{"compound": "ZrN", "space_group": "Fm3̄m", "system": "H randomly substituted for N, 6% of N sites, equivalent to 2.9 per 100 total lattice sites", "method": "r2SCAN on PBEsol geometries", "rough share of the projected density of states at the Fermi level (on Zr) [%]": 83, "rough share of the projected density of states at the Fermi level (on N) [%]": 17, "rough share of the projected density of states at the Fermi level (on H) [%]": 0.0}
{"compound": "reaction RuO(Cp)* → Ru(Cp)* + O* on Ru(0001)", "method": "RPBE//rev-vdW-DF2", "activation barrier from the adsorbed reactant [eV]": 0.14}
{"compound": "HfPdGa", "space_group": "P-62c", "system": "r2SCAN structure", "method": "HSE06", "product ρλ of resistivity and mean free path (constant mean free path, along a) [×10⁻¹⁶ Ω m²]": 107, "product ρλ of resistivity and mean free path (constant mean free path, along c) [×10⁻¹⁶ Ω m²]": 21.1, "product ρλ of resistivity and mean free path (constant mean free path, from the conductivity's mean over directions) [×10⁻¹⁶ Ω m²]": 45.3}
{"compound": "amorphous In-Ga-Zn oxide (In:Ga:Zn = 4:1:1)", "system": "Zn atom (bonded to 4 O; 3.24 Å from the defect) at an O vacancy holding two H (charge +2; as one H on metal and a hydroxyl; the missing O was bonded to 2 In, 1 Ga and 1 Zn; nearest metals In at 1.6 Å, Ga at 2.4 Å, In at 2.5 Å, Zn at 2.8 Å and In at 3.7 Å)", "method": "LAK on r2SCAN geometries", "remark": "such values missed their lab check; a learned potential made the glass", "quadrupole coupling C_Q of ⁶⁷Zn [MHz]": 34.2}
{"compound": "a-SiO₂ slab with 4.1 surface OH per nm²", "system": "reaction O-H* + SiH3Cl → O-SiH3* + HCl, in-plane cell area 1.45 nm²", "method": "HSE06-D3(BJ)//r2SCAN+rVV10", "remark": "r2SCAN+rVV10 missed its lab check on barriers; one patch of a glass that a learned potential made; the reference surface relaxed to a lower form; the slab has a lower form", "transition-state energy (relative to the separated reactants) [eV]": 0.44}
{"compound": "short-circuited SrRuO₃/BaTiO₃/SrRuO₃ (001) capacitor with a tetragonal P4mm film and SrO-terminated electrodes", "system": "17 cation-containing layers, TiO₂ facing the electrodes, film at -2.2% equibiaxial strain, cubic SrRuO₃ perovskite strained into registry with it, atomically abrupt, monodomain", "method": "RPBE on r2SCAN+rVV10 geometries", "remark": "the same calculation in r2SCAN+rVV10 missed its lab check; sensitive to spin; a band edge is near the Fermi level in r2SCAN+rVV10, so carriers may spill into the film; includes any change in the interface's bonding", "change in the electron barrier on polarization switching (pointing away from the electrode minus toward it) [eV]": 1.17}
{"compound": "atomic Cl adsorbed on bare Ta(110)", "system": "coverage 0.81 per nm²", "method": "RPBE", "remark": "the same calculation in r2SCAN+rVV10 missed its lab check", "adsorption energy (negative if bound) [eV]": -4.27, "adsorption energy (against half a free Cl2 molecule) [eV]": -2.98}
{"compound": "amorphous In-Ga-Zn oxide (In:Ga:Zn = 1:3:6)", "system": "O atom (neighbours Ga at 1.83 Å (which has 4 O), Ga at 1.85 Å (4 O), Ga at 2.05 Å (6 O)), defect-free, quenched sample 3", "method": "r2SCAN ΔSCF", "remark": "not checked against measurements; a learned potential made the glass", "core-level O 1s binding-energy shift (relative to its element's mean in the defect-free film) [eV]": 0.43}
{"compound": "cassiterite (SnO₂)", "system": "V_{O}, charge +1, spin 1/2, about C2v symmetry, nucleus: O with 3 Sn at 2.05 to 2.12 Å, 2.05 Å from the atom with the most spin", "method": "DD-PBE0 on HSE06 geometries", "isotropic ¹⁷O hyperfine coupling a [MHz]": -116, "axial ¹⁷O hyperfine coupling b (A∥ = a + 2b) [MHz]": -10.9, "quadrupole coupling eQVzz/h of ¹⁷O [MHz]": 7.79, "net spin on the atom (in its Voronoi cell) [electrons]": 0.081}
{"compound": "clean (111) surface of copper", "system": "reaction C2H5S* → C2H4 + SH* at a full inhibitor layer of ethanethiol (bound by EtSH → C2H5S* + ½ H2; 6.1 per nm²), in-plane cell area 1.48 nm²", "method": "r2SCAN+rVV10", "remark": "this method missed its lab check on layers' densities and losses", "activation barrier [eV]": 1.74, "reaction energy (to the adsorbed products) [eV]": 1.11, "reaction energy (to the separated products) [eV]": 1.35, "desorption energy of the gaseous product [eV]": 0.24}
{"compound": "coherently strained Pt on Ag(110)", "method": "r2SCAN+rVV10", "biaxial misfit strain (positive if stretched) (against its own fcc (110)) [%]": 3.9}
{"compound": "zinc-blende GaP", "system": "O_{P}, charge 0, spin 1/2, about C3v symmetry, nucleus: Ga with 1 O at 2.00 Å and 3 P at 2.36 to 2.40 Å, 3.74 Å from the atom with the most spin, mean of 3 alike", "method": "DD-PBE0 on HSE06 geometries", "net spin on the atom (in its Voronoi cell) [electrons]": 0.034}